Computed values

The 18 Ga atoms in amorphous 1:1:2 indium-gallium-zinc oxide (non-defective cell, melt-quench realization 8) was studied in DFT-r2SCAN (remark: not checked against measurements; a learned potential made the glass), where its mean initial-state Ga 1s binding-energy shift (of the 16 bonded to 4 O, relative to the mean of all) equals -0.02 eV.